First-principles data

reaction Ti(CH3CH(CH3)O)4(NH)* → Ti(CH3CH(CH3)OH)(CH3CH(CH3)O)3N* on N/Ti-terminated TiN(100) by rev-vdW-DF2 (remark: this method puts whole depositions too far uphill) => reaction energy (each species adsorbed separately) 1.15 eV
C [Fd-3m], interstitial As, charge +2, 1 unpaired electron by DFT-PBEsol (remark: from a small supercell, whose images affect the defect strongly) => on-site force constant of As (softest direction) 41.2 eV/Å², on-site force constant of As (intermediate direction) 50.5 eV/Å², on-site force constant of As (stiffest direction) 52.7 eV/Å²
bare copper(111), tetrakis(dimethylamido)zirconium adsorbed, 0.88 nm² supercell by r²SCAN+rVV10 (remark: crowded by its periodic images) => molecular adsorption energy (negative if bound) -2.07 eV
surface-bound NH3 on (210)-oriented TiSi (silicon termination, axial lengths b < c < a) by detailed balance with unit sticking on optB88-vdW//rev-vdW-DF2 (remark: the same calculation in rev-vdW-DF2 missed its lab check on binding energies) => log10 of the desorption rate constant in s⁻¹ (200 °C) 3.4, log10 of the desorption rate constant in s⁻¹ (300 °C) 5.4, log10 of the desorption rate constant in s⁻¹ (400 °C) 6.8
one Ru atom on free-standing pristine monolayer 1H-WSe2, at 2% biaxial tension, where it lands by r²SCAN+rVV10 => Bader charge of Ru 0.20 e, Hirshfeld moment of Ru 1.49 μB, net spin moment 2 μB, shortest Ru-Se distance 2.38 Å, shortest Ru-W distance 2.71 Å
non-crystalline HfO2 with 6.7 surface OH groups per square nanometer, reaction [C2H5O]* + HfCl4 → Cl* + [C2H5O]HfCl3 at a full inhibitor layer of ethanol (bound by EtOH + OH* → C2H5O* + H2O; 5.9 per nm²), supercell area 1.19 nm², p_gas = 10 Pa by transition-state theory on HSE06-D3(BJ)//r²SCAN+rVV10 (remark: not checked against measurements; from a constrained structure, not a true saddle; in the adsorbed product the ligand only bridges to the surface; one patch of a glass that a learned potential made; the top may be a constrained point on the way into the layer; with estimated vibrations) => log10 of the reverse rate constant in s⁻¹ (250 °C) 2.5
Si dangling bond (backed by three Si) near the interface of HfO2/nitrided SiO2 on Si(001), bottom interface Si(001)/SiO2, no. 4, 0.5 Å on the Si side by TASK (remark: one site in one model; one charge is only metastable; the same calculation in HSE06 failed its lab check) => transition level above valence band of Si (+1/0) -0.08 eV
a-Ga-Zn-O (cation ratio Ga:Zn = 5:1), O atom (bonded to 2 Ga and 1 Zn; 3.41 Å from the defect) at an O vacancy (charge 0; the missing O was bonded to 2 Ga and 2 Zn; nearest metals Zn at 1.6 Å, Ga at 1.6 Å, Zn at 2.2 Å, Ga at 2.3 Å and Ga at 3.2 Å) by DFT-r2SCAN (remark: such values missed their lab check; a learned potential made the glass) => quadrupole coupling C_Q of ¹⁷O 3.32 MHz, field-gradient asymmetry η 0.75
Cl impurity at the bcc Mo Σ9 (221)[1-10] symmetric tilt GB, Mo-site substitution, solute areal density 1.12 nm⁻² by LAK + Landauer transport (remark: the same calculation in r2SCAN missed its lab check on pure metals' clean boundaries; may not be converged) => specific resistance added to the clean boundary's 0.088 fΩ m², specific resistance 1.03 fΩ m², mean electron reflection probability 54.3 %, Landauer conductance per area 0.5262 ×10¹⁵ S/m²
the gas-phase ion-pair formation e⁻ + Hf(SH)2 → Hf(SH)⁺ + SH⁻ + e⁻ by ωB97M-V//ωB97X-D3(BJ) (remark: not checked against measurements; spin-contaminated) => thermochemical threshold energy at 0 K 8.49 eV
o-Hf0.5Zr0.5O2 (Pca2₁, polar), +3% biaxial strain relative to the polar phase's (001) plane, lowest-energy orientation for this phase, one Hf16Zr16O64 SQS cell by HSE06 on r²SCAN+rVV10 geometries (remark: not checked against measurements) => energy relative to the polar Pca21 film -21.2 meV per formula unit
gas-phase dissociative electron attachment e⁻ + BMe(NMe2) → B(NMe2) + CH3⁻ by CCSD(T)//ωB97X-D3(BJ) (remark: not checked against measurements) => thermochemical threshold energy at 0 K 2.75 eV
gas-phase silyl group transfer between WOCl4 and SiHCl3 producing WO(SiCl3)Cl3 and HCl by ωB97X-D3(BJ) => reaction entropy at 298 K and 1 bar -14.6 J/(mol K), zero-point contribution to the reaction enthalpy -6.2 kJ/mol
gas-phase reaction TaCl4(NHiPr) → TaCl4(NH2) + propene by PBE0-D3(BJ) => magnitude of the transition state's imaginary frequency 429 cm-1, C-H distance in the transition state (breaking bond) 1.150 Å, N-C distance in the transition state (breaking bond) 2.850 Å, N-H distance in the transition state (forming bond) 2.024 Å
reaction SiH2(OH)-SiH3 + H2O (Si-Si cleavage, aqueous, Si cluster model), direct reaction in pure water with 3 more waters included explicitly, no intermediate adduct by ωB97M-V/C-PCM//B3LYP-D4 (remark: this method missed its lab check; in ωB97M-V/SMD it lies below a neighboring minimum, so is no barrier from that side) => Gibbs energy of the second transition state relative to the separated reactants (2 H transfers, 25 °C) 84.3 kJ/mol
amorphous phase of Y2Si2O7, reaction Si-O + H2O → Si-OH + H-O of one molecule with one Si-O bond, for one 1.57 Å Si–O bond chosen for a low-energy transition state, attacked Si bonded to 4 O, leaving O bonded to 1 Si and 1 Y with a bond angle of 139° by r²SCAN+rVV10 (remark: barely checked against measurements; a learned potential made the glass; other bonds change too; probably about 0.2 eV too low, to judge by coupled cluster on molecules; the search is unsure in glasses with a metal; the highest of 2 saddles; the attacked bond doesn't fully break; includes a lasting rearrangement of the glass; a higher saddle may lie on the way) => transition-state energy (relative to the free gas and the empty glass) -0.06 eV
tetragonal rutile SnO2, vacancy–hydrogen complex (Vac(Sn)–H(i)), charge -2, spin 1/2, about C1 symmetry, nucleus: Sn with 6 O at 2.02 to 2.07 Å, 2.07 Å from the atom with the most spin by r²SCAN on HSE06 geometries (remark: the isotropic part lacks core polarization) => isotropic ¹¹⁹Sn hyperfine coupling a 246 MHz, axial ¹¹⁹Sn hyperfine coupling b (A∥ = a + 2b) 5.64 MHz
a free-standing (100) film of 6 cation layers cut from polar orthorhombic (Pca21) ZrO2, polar axis c, with 1 NH3 taken up on each face per 26 Å² cell by r²SCAN+rVV10 (remark: not checked against measurements) => polar displacement in the film's middle as a share of the bulk's (along the bulk's direction) 94 %, polar displacement of the cations relative to the anions in the film's middle (in-plane magnitude) 0.272 Å, polar displacement of the cations relative to the anions in the film's middle (out-of-plane magnitude) 0.000 Å
OH/H-terminated Si(100)-(2×1) (one of each per dimer, all OH on the same side of the row) after replacement of 3.4 OH per nm² by Cl, recoil ejection of SiCl from the surface, SiCl with 3 Si-Si bonds to the surface given a translational kick straight out along the normal, its Si starting 1.95 Å under the highest atom, in a 1.18 nm² cell at 0 K by PBEsol on r²SCAN geometries (remark: the same calculation in r2SCAN missed its lab check on differences between elements' cohesive energies) => frozen-atom removal energy (to take neutral SiCl far away with every atom frozen) 6.25 eV
dissociative electron attachment to gas-phase Sn(OH)3 producing Sn(OH)2⁻ and OH by PBE0-D3(BJ)//ωB97X-D3(BJ) (remark: not checked against measurements) => thermochemical threshold energy at 0 K 1.21 eV
MFM capacitor at V = 0 (film: Pca21 ZrO2 (111), both electrodes: WN (0001) with W termination), MFM stack with abrupt interfaces, single-domain FE of 6 cation layers, NiAs-type WN strained to the FE lattice, P counted from nonpolar cubic fluorite by LDA on r²SCAN+rVV10 geometries (remark: not checked against measurements) => out-of-plane electric field in the film (negative if it opposes the polarization) 3.7 MV/cm
InGaZnO4 (amorphous), Zn atom (bonded to 4 O; 3.94 Å from the defect) at an O vacancy (charge 0; the missing O was bonded to 2 In, 1 Ga and 1 Zn; nearest metals In at 2.1 Å, Zn at 2.2 Å, In at 2.3 Å, Ga at 2.4 Å and Zn at 3.3 Å) by DFT-r2SCAN (remark: such values missed their lab check; a learned potential made the glass) => quadrupole coupling C_Q of ⁶⁷Zn 31.3 MHz, field-gradient asymmetry η 0.30
Ru [P63/mmc], free-standing 1.07 nm thick (0001) film, 5 atomic layers, with 7.9 N atoms/nm² adsorbed in an ordered layer on the top face, 300 K, current along [1-100] by RPBE on rescaled r²SCAN geometries (remark: not checked against measurements) => ballistic conductance per width (Fermi level shifted by -0.2 eV) 17.1 G₀/nm, ballistic conductance per width (Fermi level shifted by -0.1 eV) 17.8 G₀/nm, ballistic conductance per width (Fermi level shifted by +0.1 eV) 18.4 G₀/nm, ballistic conductance per width (Fermi level shifted by +0.2 eV) 19.2 G₀/nm
Ga2O3 (amorphous), O atom (bonded to 3 Ga at 1.82 to 2.00 Å), pristine structure from quench run 4 by HSE06 on r²SCAN geometries (remark: such values missed their lab check; a learned potential made the glass) => quadrupole coupling C_Q of ¹⁷O 3.92 MHz
amorphous Al2O3, reaction Al-O + CH3OH → Al-OCH3 + H-O of one molecule with one Al-O bond, at one 1.72 Å bond picked for a low product, with the attacked Al bonded to 4 O, and the leaving O to 3 Al at angles of 127° and 148° to the bond by r²SCAN+rVV10 (remark: this method missed its lab check on reaction energies; a learned potential made the glass; other bonds change too; the search is unsure in glasses with a metal; the molecule falls apart with no barrier; the attacked bond doesn't fully break) => free energy of reaction (each gas at 1 bar, 25 °C) 0.62 eV, free energy of reaction (each gas at 1 bar, 400 °C) 1.38 eV, free energy of reaction (each gas at 1 bar, 900 °C) 2.36 eV
Ir single atom on a free-standing 1H-WS2 monolayer with a single O-for-S substitution in the top S layer by rev-vdW-DF2 on r²SCAN+rVV10 geometries (remark: the same calculation in r2SCAN+rVV10 missed its lab check) => energy relative to the free atom (at the transition state for passing through) 0.53 eV, energy relative to an adatom on the pristine sheet (at the transition state for passing through) 3.61 eV
zinc-blende GaSb [F-43m], P on Ga's site, neutral by DFT-PBEsol (remark: rough, as its electronic state depends on the k-points) => distance from P to Sb (the 4 nearest Sb) 2.67 Å
Al5Mo [R-3c] by LAK (remark: not checked against measurements) => ballistic conductance per area (across the (0001) plane) 0.374 ×10¹⁵ S/m², ballistic conductance per area (across the (10-10) plane) 0.345 ×10¹⁵ S/m², ballistic conductance per area (across the (11-20) plane) 0.341 ×10¹⁵ S/m², ballistic conductance per area (across the (10-11) plane) 0.346 ×10¹⁵ S/m², ballistic conductance per area (mean over all planes) 0.349 ×10¹⁵ S/m²
gas-phase dissociative electron attachment e⁻ + HfF3(NMe2) → HfF3 + NMe2⁻ by r²SCAN-D4//ωB97X-D3(BJ) (remark: not checked against measurements) => thermochemical threshold energy at 0 K 3.50 eV
amorphous In-Ga-Zn oxide (In:Ga:Zn = 1:3:2), Ga atom (with a share of the trapped electrons; neighbours O at 1.84, 1.85 and 1.89 Å; nearest metal Ga at 2.87 Å; 1.67 Å from the defect) at an O vacancy (charge 0; the missing O was bonded to 2 Ga and 1 Zn; nearest metals Ga at 1.6 Å, Ga at 1.7 Å, Zn at 1.8 Å, Ga at 3.7 Å and Zn at 3.9 Å) by LAK ΔSCF on r²SCAN geometries (remark: not checked against measurements; a learned potential made the glass) => core-level Ga 2p binding-energy shift (relative to its element's mean in the defect-free film) -0.30 eV
dissociative electron attachment to gas-phase GeH(NH2) producing GeH⁻ and NH2 by ωB97M-V//ωB97X-D3(BJ) (remark: not checked against measurements) => thermochemical threshold energy at 0 K 2.68 eV
a-In-Zn-O (cation ratio In:Zn = 1:2), O atom (bonded to 3 In and 1 Zn at 2.06 to 2.22 Å), pristine structure from quench run 1 by DFT-r2SCAN (remark: such values missed their lab check; a learned potential made the glass) => quadrupole coupling C_Q of ¹⁷O 2.49 MHz, field-gradient asymmetry η 0.46